Computed values

When a 2D sheet of Ge₄TeSe₃ is calculated with DFT-PBE, the mixing energy relative to isostructural GeSe and GeTe sheets is 8.395 meV per atom.